Simulation summary

reaction MoH2(Cp)* → MoH2* + (Cp)* on Mo(321) by rev-vdW-DF2 (remark: the barrier may be far too high, as the path may not begin at the reactant's lowest pose; DFT didn't follow the whole path) → Mo-C distance in the transition state (breaking bond) 3.24 Å, magnitude of the transition state's imaginary frequency (rigid slab) 115 cm-1, net Bader charge on the adsorbate in the transition state -1.40 e, zero-point correction to the forward barrier -0.01 eV